Simulation summary

Q: What does r2SCAN give for HfPtZn (P-62m)?
A: The Drude plasma energy ħΩ_p is 3.97 eV, the √⟨v_F²⟩ is 4.57 ×10⁵ m/s, the figure of merit ρ_0λ is 15.3 ×10⁻¹⁶ Ω m², the plasma frequency along the direction where it is lowest is 3.11 eV, the Drude plasma energy (maximum over directions) is 5.28 eV and the best-axis ρλ is 9.67 ×10⁻¹⁶ Ω m².

Q: What does r2SCAN give for Ga3Lu5 (P63/mcm)?
A: The Drude plasma energy ħΩ_p is 1.89 eV, the √⟨v_F²⟩ is 1.66 ×10⁵ m/s, the figure of merit ρ_0λ is 26.8 ×10⁻¹⁶ Ω m², the plasma frequency along the direction where it is lowest is 1.71 eV, the Drude plasma energy (maximum over directions) is 1.97 eV and the best-axis ρλ is 26.4 ×10⁻¹⁶ Ω m².

Q: What does r2SCAN give for ZnAuY2 (Pm)?
A: The Drude plasma energy ħΩ_p is 3.21 eV, the √⟨v_F²⟩ is 3.72 ×10⁵ m/s, the figure of merit ρ_0λ is 19.2 ×10⁻¹⁶ Ω m², the plasma frequency along the direction where it is lowest is 2.18 eV, the Drude plasma energy (maximum over directions) is 4.17 eV and the best-axis ρλ is 11.9 ×10⁻¹⁶ Ω m².

Q: What does r2SCAN give for Zn3La4Si5 (P-6m2)?
A: The Drude plasma energy ħΩ_p is 2.91 eV, the √⟨v_F²⟩ is 3.76 ×10⁵ m/s, the figure of merit ρ_0λ is 23.6 ×10⁻¹⁶ Ω m², the plasma frequency along the direction where it is lowest is 1.80 eV, the Drude plasma energy (maximum over directions) is 3.33 eV and the best-axis ρλ is 18.4 ×10⁻¹⁶ Ω m².

Task: estimate the r2SCAN result for Cu2O2F (I4/mmm).
Answer: Drude plasma energy ħΩ_p 1.88 eV, √⟨v_F²⟩ 2.37 ×10⁵ m/s, figure of merit ρ_0λ 35.1 ×10⁻¹⁶ Ω m², plasma frequency along the direction where it is lowest 1.71 eV, Drude plasma energy (maximum over directions) 1.95 eV and best-axis ρλ 33.7 ×10⁻¹⁶ Ω m²

Task: estimate the r2SCAN result for Sn3PdBa3 (C2/m).
Answer: Drude plasma energy ħΩ_p 1.86 eV, √⟨v_F²⟩ 4.32 ×10⁵ m/s, figure of merit ρ_0λ 62.2 ×10⁻¹⁶ Ω m², plasma frequency along the direction where it is lowest 0.96 eV, Drude plasma energy (maximum over directions) 2.82 eV and best-axis ρλ 27.3 ×10⁻¹⁶ Ω m²

Q: What does r2SCAN+U+rVV10 give for KAg2CuCl6 (P1)?
A: The Drude plasma energy ħΩ_p is 1.68 eV, the √⟨v_F²⟩ is 2.96 ×10⁵ m/s, the figure of merit ρ_0λ is 53.7 ×10⁻¹⁶ Ω m², the plasma frequency along the direction where it is lowest is 0.29 eV, the Drude plasma energy (maximum over directions) is 2.40 eV and the best-axis ρλ is 28.8 ×10⁻¹⁶ Ω m².

Task: estimate the r2SCAN+rVV10 result for KTe6 (C2/c).
Answer: Drude plasma energy ħΩ_p 4.21 eV, √⟨v_F²⟩ 13.5 ×10⁵ m/s, figure of merit ρ_0λ 37.6 ×10⁻¹⁶ Ω m², plasma frequency along the direction where it is lowest 0.25 eV, Drude plasma energy (maximum over directions) 7.27 eV and best-axis ρλ 12.6 ×10⁻¹⁶ Ω m²

Q: What does r2SCAN give for Zn8AgMg3 (P3m1)?
A: The Drude plasma energy ħΩ_p is 5.46 eV, the √⟨v_F²⟩ is 8.75 ×10⁵ m/s, the figure of merit ρ_0λ is 15.4 ×10⁻¹⁶ Ω m², the plasma frequency along the direction where it is lowest is 5.23 eV, the Drude plasma energy (maximum over directions) is 5.90 eV and the best-axis ρλ is 13.5 ×10⁻¹⁶ Ω m².

Q: What does r2SCAN give for AlPdAu2 (Cmcm)?
A: The Drude plasma energy ħΩ_p is 6.01 eV, the √⟨v_F²⟩ is 8.70 ×10⁵ m/s, the figure of merit ρ_0λ is 12.3 ×10⁻¹⁶ Ω m², the plasma frequency along the direction where it is lowest is 5.56 eV, the Drude plasma energy (maximum over directions) is 6.47 eV and the best-axis ρλ is 11.4 ×10⁻¹⁶ Ω m².

Q: What does r2SCAN+rVV10 give for BiScSe (P4/nmm)?
A: The Drude plasma energy ħΩ_p is 5.03 eV, the √⟨v_F²⟩ is 7.30 ×10⁵ m/s, the figure of merit ρ_0λ is 15.3 ×10⁻¹⁶ Ω m², the plasma frequency along the direction where it is lowest is 1.44 eV, the Drude plasma energy (maximum over directions) is 6.07 eV and the best-axis ρλ is 10.6 ×10⁻¹⁶ Ω m².

Q: What does r2SCAN give for Ni2Co6FeY3 (R-3m)?
A: The Drude plasma energy ħΩ_p is 3.31 eV, the √⟨v_F²⟩ is 2.82 ×10⁵ m/s, the figure of merit ρ_0λ is 14.8 ×10⁻¹⁶ Ω m², the plasma frequency along the direction where it is lowest is 3.07 eV, the Drude plasma energy (maximum over directions) is 3.75 eV and the best-axis ρλ is 12.3 ×10⁻¹⁶ Ω m².

Task: estimate the r2SCAN+rVV10 result for La3P2 (P-3m1).
Answer: Drude plasma energy ħΩ_p 1.77 eV, √⟨v_F²⟩ 2.80 ×10⁵ m/s, figure of merit ρ_0λ 48.2 ×10⁻¹⁶ Ω m², plasma frequency along the direction where it is lowest 1.38 eV, Drude plasma energy (maximum over directions) 1.93 eV and best-axis ρλ 41.6 ×10⁻¹⁶ Ω m²

Task: estimate the r2SCAN result for AgPt (P-6m2).
Answer: Drude plasma energy ħΩ_p 7.25 eV, √⟨v_F²⟩ 9.12 ×10⁵ m/s, figure of merit ρ_0λ 8.61 ×10⁻¹⁶ Ω m², plasma frequency along the direction where it is lowest 5.78 eV, Drude plasma energy (maximum over directions) 7.88 eV and best-axis ρλ 7.27 ×10⁻¹⁶ Ω m²

Task: estimate the r2SCAN result for Ga2Ag4Y3 (C2/m).
Answer: Drude plasma energy ħΩ_p 3.89 eV, √⟨v_F²⟩ 4.64 ×10⁵ m/s, figure of merit ρ_0λ 16.3 ×10⁻¹⁶ Ω m², plasma frequency along the direction where it is lowest 3.52 eV, Drude plasma energy (maximum over directions) 4.19 eV and best-axis ρλ 14.6 ×10⁻¹⁶ Ω m²

Task: estimate the r2SCAN result for Ga2AuZr2 (C2/m).
Answer: Drude plasma energy ħΩ_p 3.20 eV, √⟨v_F²⟩ 4.62 ×10⁵ m/s, figure of merit ρ_0λ 22.8 ×10⁻¹⁶ Ω m², plasma frequency along the direction where it is lowest 2.84 eV, Drude plasma energy (maximum over directions) 3.80 eV and best-axis ρλ 16.2 ×10⁻¹⁶ Ω m²

Q: What does r2SCAN give for IrNiLa2 (Amm2)?
A: The Drude plasma energy ħΩ_p is 4.45 eV, the √⟨v_F²⟩ is 5.50 ×10⁵ m/s, the figure of merit ρ_0λ is 14.1 ×10⁻¹⁶ Ω m², the plasma frequency along the direction where it is lowest is 3.73 eV, the Drude plasma energy (maximum over directions) is 4.92 eV and the best-axis ρλ is 11.8 ×10⁻¹⁶ Ω m².

Q: What does r2SCAN+rVV10 give for GaRuCa2 (R3m)?
A: The Drude plasma energy ħΩ_p is 3.56 eV, the √⟨v_F²⟩ is 4.40 ×10⁵ m/s, the figure of merit ρ_0λ is 19.7 ×10⁻¹⁶ Ω m², the plasma frequency along the direction where it is lowest is 2.91 eV, the Drude plasma energy (maximum over directions) is 3.85 eV and the best-axis ρλ is 17.8 ×10⁻¹⁶ Ω m².

Task: estimate the r2SCAN result for SnNi2Y2 (Immm).
Answer: Drude plasma energy ħΩ_p 3.61 eV, √⟨v_F²⟩ 3.88 ×10⁵ m/s, figure of merit ρ_0λ 15.9 ×10⁻¹⁶ Ω m², plasma frequency along the direction where it is lowest 2.91 eV, Drude plasma energy (maximum over directions) 4.04 eV and best-axis ρλ 13.8 ×10⁻¹⁶ Ω m²

Task: estimate the r2SCAN result for SnRh2 (Pnma).
Answer: Drude plasma energy ħΩ_p 2.85 eV, √⟨v_F²⟩ 3.12 ×10⁵ m/s, figure of merit ρ_0λ 21.3 ×10⁻¹⁶ Ω m², plasma frequency along the direction where it is lowest 2.55 eV, Drude plasma energy (maximum over directions) 3.33 eV and best-axis ρλ 18.2 ×10⁻¹⁶ Ω m²

Task: estimate the r2SCAN result for Ni4Hf3Si2 (P-62m).
Answer: Drude plasma energy ħΩ_p 3.40 eV, √⟨v_F²⟩ 2.74 ×10⁵ m/s, figure of merit ρ_0λ 12.7 ×10⁻¹⁶ Ω m², plasma frequency along the direction where it is lowest 2.29 eV, Drude plasma energy (maximum over directions) 4.93 eV and best-axis ρλ 6.01 ×10⁻¹⁶ Ω m²

Q: What does r2SCAN give for ordered SrZn2Ge1.5Si0.5 (P-4m2)?
A: The Drude plasma energy ħΩ_p is 4.99 eV, the √⟨v_F²⟩ is 9.92 ×10⁵ m/s, the figure of merit ρ_0λ is 21.5 ×10⁻¹⁶ Ω m², the plasma frequency along the direction where it is lowest is 1.64 eV, the Drude plasma energy (maximum over directions) is 6.00 eV and the best-axis ρλ is 15.2 ×10⁻¹⁶ Ω m².

Q: What does r2SCAN give for Mn5WV4 (P4/mmm)?
A: The Drude plasma energy ħΩ_p is 4.07 eV, the √⟨v_F²⟩ is 3.73 ×10⁵ m/s, the figure of merit ρ_0λ is 12.0 ×10⁻¹⁶ Ω m², the plasma frequency along the direction where it is lowest is 3.67 eV, the Drude plasma energy (maximum over directions) is 4.25 eV and the best-axis ρλ is 10.9 ×10⁻¹⁶ Ω m².

Task: estimate the r2SCAN result for Sn4InMg4 (I4/m).
Answer: Drude plasma energy ħΩ_p 6.56 eV, √⟨v_F²⟩ 9.44 ×10⁵ m/s, figure of merit ρ_0λ 11.5 ×10⁻¹⁶ Ω m², plasma frequency along the direction where it is lowest 6.07 eV, Drude plasma energy (maximum over directions) 7.45 eV and best-axis ρλ 9.31 ×10⁻¹⁶ Ω m²